Calculations on Ni7Pd2 (P-62m) with PET-OMat-S (machine-learned potential) yield an elastic constant C44 of 14.29 GPa, a Poisson's ratio (Hill average) of 0.421, a longitudinal speed of sound in a polycrystal of 4.843 km/s, a transverse speed of sound in a polycrystal of 1.791 km/s and an elastic Debye temperature of 263.9 K. Calculations on L12 TiIr3 (under 2 GPa pressure) with DFT (PBEsol) yield an elastic constant C44 of 260.1 GPa, a Poisson's ratio (Hill average) of 0.262, a longitudinal speed of sound in a polycrystal of 5.660 km/s, a transverse speed of sound in a polycrystal of 3.215 km/s and an elastic Debye temperature of 441.4 K. Calculations on Ca2PtNi3 (R-3m) with MACE-MPA-0 (machine-learned potential) yield an elastic constant C44 of 47.03 GPa, a Poisson's ratio (Hill average) of 0.285, a longitudinal speed of sound in a polycrystal of 4.525 km/s, a transverse speed of sound in a polycrystal of 2.481 km/s and an elastic Debye temperature of 325.0 K. With PET-MAD-S 1.6 (machine-learned potential), we obtain for Sc5GeTe4 (I4/m) an elastic constant C44 of 24.87 GPa, a Poisson's ratio (Hill average) of 0.268, a longitudinal speed of sound in a polycrystal of 4.480 km/s, a transverse speed of sound in a polycrystal of 2.522 km/s and an elastic Debye temperature of 287.0 K. With MACE-MPA-0 (machine-learned potential), we obtain for In3Y3RhCuZn (P-62c) an elastic constant C44 of 56.23 GPa, a Poisson's ratio (Hill average) of 0.312, a longitudinal speed of sound in a polycrystal of 4.150 km/s, a transverse speed of sound in a polycrystal of 2.171 km/s and an elastic Debye temperature of 259.2 K. Calculations on V3Rh2Pt (P4/mmm) with MACE-MPA-0 (machine-learned potential) yield an elastic constant C44 of 111.4 GPa, a Poisson's ratio (Hill average) of 0.302, a longitudinal speed of sound in a polycrystal of 5.728 km/s, a transverse speed of sound in a polycrystal of 3.051 km/s and an elastic Debye temperature of 422.1 K. With MACE-MPA-0 (machine-learned potential), we obtain for MoGeO4 (P-421m) an elastic constant C44 of 90.59 GPa, a Poisson's ratio (Hill average) of 0.300, a longitudinal speed of sound in a polycrystal of 7.406 km/s, a transverse speed of sound in a polycrystal of 3.960 km/s and an elastic Debye temperature of 591.9 K. Calculations on Ac2SeTeH2 (P-3m1) (at the lattice parameters of Ac2SeTeF2) with SevenNet-l3i5 (machine-learned potential) yield an elastic constant C44 of 19.85 GPa, a Poisson's ratio (Hill average) of 0.246, a longitudinal speed of sound in a polycrystal of 3.114 km/s, a transverse speed of sound in a polycrystal of 1.808 km/s and an elastic Debye temperature of 203.8 K. Calculations on LaTiFe2Ge2 (P-3m1) with SevenNet-l3i5 (machine-learned potential) yield an elastic constant C44 of 38.63 GPa, a Poisson's ratio (Hill average) of 0.332, a longitudinal speed of sound in a polycrystal of 4.605 km/s, a transverse speed of sound in a polycrystal of 2.308 km/s and an elastic Debye temperature of 297.6 K. With SevenNet-l3i5 (machine-learned potential), we obtain for Tl4WO5 (I4) (remark: doubtful) an elastic constant C44 of 15.64 GPa, a Poisson's ratio (Hill average) of 0.247, a longitudinal speed of sound in a polycrystal of 2.345 km/s, a transverse speed of sound in a polycrystal of 1.360 km/s and an elastic Debye temperature of 167.1 K. Calculations on SiGe (P-4m2) with PET-OMat-S (machine-learned potential) yield an elastic constant C44 of 63.35 GPa, a Poisson's ratio (Hill average) of 0.204, a Vickers hardness (empirical estimate) of 7.961 GPa, a longitudinal speed of sound in a polycrystal of 6.103 km/s, a transverse speed of sound in a polycrystal of 3.721 km/s and an elastic Debye temperature of 436.9 K. Calculations on BaCuPS4 (I-4) with SevenNet-l3i5 (machine-learned potential) yield an elastic constant C44 of 5.86 GPa, a Poisson's ratio (Hill average) of 0.405, a longitudinal speed of sound in a polycrystal of 3.573 km/s, a transverse speed of sound in a polycrystal of 1.425 km/s and an elastic Debye temperature of 160.6 K. Calculations on Sr4As2O (I4mm) with MACE-MPA-0 (machine-learned potential) yield an elastic constant C44 of 22.93 GPa, a Poisson's ratio (Hill average) of 0.251, a longitudinal speed of sound in a polycrystal of 4.442 km/s, a transverse speed of sound in a polycrystal of 2.560 km/s and an elastic Debye temperature of 279.1 K. Calculations on CdMg3S2Te2 (R3m) with SevenNet-0 (machine-learned potential) yield an elastic constant C44 of 12.15 GPa, a Poisson's ratio (Hill average) of 0.339, a longitudinal speed of sound in a polycrystal of 4.042 km/s, a transverse speed of sound in a polycrystal of 1.994 km/s and an elastic Debye temperature of 217.4 K. With MACE-MPA-0 (machine-learned potential), we obtain for Cr2InC (R3m) an elastic constant C44 of 55.14 GPa, a Poisson's ratio (Hill average) of 0.287, a longitudinal speed of sound in a polycrystal of 5.458 km/s, a transverse speed of sound in a polycrystal of 2.983 km/s and an elastic Debye temperature of 423.9 K. Calculations on In6GaP7 (R3) with MACE-MPA-0 (machine-learned potential) yield an elastic constant C44 of 26.43 GPa, a Poisson's ratio (Hill average) of 0.311, a Vickers hardness (empirical estimate) of 4.551 GPa, a longitudinal speed of sound in a polycrystal of 4.956 km/s, a transverse speed of sound in a polycrystal of 2.594 km/s and an elastic Debye temperature of 292.2 K. With PET-OMat-S (machine-learned potential), we obtain for AuNiPd2 (P3m1) an elastic constant C44 of 39.88 GPa, a Poisson's ratio (Hill average) of 0.379, a longitudinal speed of sound in a polycrystal of 4.091 km/s, a transverse speed of sound in a polycrystal of 1.804 km/s and an elastic Debye temperature of 245.8 K. Calculations on LaTaN2O (P4mm) with SevenNet-l3i5+D3(BJ) (machine-learned potential) yield an elastic constant C44 of 53.85 GPa and a Poisson's ratio (Hill average) of 0.295. With SevenNet-l3i5 (machine-learned potential), we obtain for Na3ClBr2 (P-3m1) an elastic constant C44 of 11.99 GPa, a Poisson's ratio (Hill average) of 0.271, a longitudinal speed of sound in a polycrystal of 3.538 km/s, a transverse speed of sound in a polycrystal of 1.982 km/s and an elastic Debye temperature of 221.7 K. Calculations on TaW2 (P63/mmc) with EAM (force field) yield an elastic constant C44 of 84.89 GPa, a Poisson's ratio (Hill average) of 0.321, a longitudinal speed of sound in a polycrystal of 4.612 km/s, a transverse speed of sound in a polycrystal of 2.369 km/s and an elastic Debye temperature of 302.7 K. Calculations on Sc4Ag2NiAl (R-3m) with SevenNet-0 (machine-learned potential) yield an elastic constant C44 of 11.40 GPa, a Poisson's ratio (Hill average) of 0.420, a longitudinal speed of sound in a polycrystal of 4.255 km/s, a transverse speed of sound in a polycrystal of 1.577 km/s and an elastic Debye temperature of 199.4 K. Calculations on NiSn8 (P-62m) with PET-OMat-S (machine-learned potential) yield an elastic constant C44 of 12.24 GPa, a Poisson's ratio (Hill average) of 0.455, a longitudinal speed of sound in a polycrystal of 2.553 km/s, a transverse speed of sound in a polycrystal of 0.733 km/s and an elastic Debye temperature of 84.00 K. Calculations on Sr3Ca3As4Bi2 (P-62m) with PET-OMAD-S+D3(BJ) (machine-learned potential) yield an elastic constant C44 of 30.14 GPa, a Poisson's ratio (Hill average) of 0.273, a longitudinal speed of sound in a polycrystal of 3.772 km/s, a transverse speed of sound in a polycrystal of 2.107 km/s and an elastic Debye temperature of 227.2 K. Calculations on SrPdSe (I41md) with PET-OMat-S (machine-learned potential) yield an elastic constant C44 of 16.18 GPa, a Poisson's ratio (Hill average) of 0.346, a longitudinal speed of sound in a polycrystal of 3.719 km/s, a transverse speed of sound in a polycrystal of 1.805 km/s and an elastic Debye temperature of 208.5 K. Calculations on CoCuAs (F-43m) with WC yield an elastic constant C44 of 45.79 GPa, a Poisson's ratio (Hill average) of 0.413, a longitudinal speed of sound in a polycrystal of 4.798 km/s, a transverse speed of sound in a polycrystal of 1.847 km/s and an elastic Debye temperature of 259.6 K. With DFT-LDA, we obtain for In2GaPSb2 (I-4m2) an elastic constant C44 of 37.29 GPa, a Poisson's ratio (Hill average) of 0.279, a Vickers hardness (empirical estimate) of 4.387 GPa, a longitudinal speed of sound in a polycrystal of 4.138 km/s, a transverse speed of sound in a polycrystal of 2.290 km/s and an elastic Debye temperature of 248.2 K. Calculations on BaRh3Cu2 (P6/mmm) with MACE-MPA-0 (machine-learned potential) yield an elastic constant C44 of 57.07 GPa, a Poisson's ratio (Hill average) of 0.304, a longitudinal speed of sound in a polycrystal of 4.491 km/s, a transverse speed of sound in a polycrystal of 2.384 km/s and an elastic Debye temperature of 301.8 K. With SevenNet-l3i5 (machine-learned potential), we obtain for Hg7Se6Te (R3m) an elastic constant C44 of 10.33 GPa, a Poisson's ratio (Hill average) of 0.366, a longitudinal speed of sound in a polycrystal of 2.771 km/s, a transverse speed of sound in a polycrystal of 1.275 km/s and an elastic Debye temperature of 135.1 K. Calculations on Ag6CdGa (P4/mmm) with PET-OMat-S (machine-learned potential) yield an elastic constant C44 of 32.96 GPa and a Poisson's ratio (Hill average) of 0.394. With PET-OMat-S (machine-learned potential), we obtain for Ba5Sn (P4/mmm) an elastic constant C44 of 9.06 GPa, a Poisson's ratio (Hill average) of 0.230, a longitudinal speed of sound in a polycrystal of 2.205 km/s, a transverse speed of sound in a polycrystal of 1.305 km/s and an elastic Debye temperature of 112.6 K. With MACE-MPA-0 (machine-learned potential), we obtain for AlW8 (I4/mmm) an elastic constant C44 of 119.0 GPa, a Poisson's ratio (Hill average) of 0.335, a longitudinal speed of sound in a polycrystal of 5.122 km/s, a transverse speed of sound in a polycrystal of 2.550 km/s and an elastic Debye temperature of 338.5 K. With PET-OMat-S (machine-learned potential), we obtain for Cs2NaAlI6 (P-3m1) an elastic constant C44 of 1.29 GPa and a Poisson's ratio (Hill average) of 0.290.